DFT results

crystal, symmetry, theory, n-type Fermi surface complexity factor Nv*K* from HSE06, effective mass m* of electrons along the axis of smallest mass from the HSE06 hybrid functional [m₀], HSE06 conduction-band effective mass in the heavy-mass direction [m₀], smallest HSE06 direct gap between the first and second conduction bands near the band edge [eV], assured n-type complexity factor calculated with the HSE06 hybrid functional, assured electron density-of-states effective mass (HSE06) [m₀]
ZnSnO2, Cmc21, HSE06 hybrid DFT, 2.3, 0.30, 0.88, 0.03, 2.3, 0.82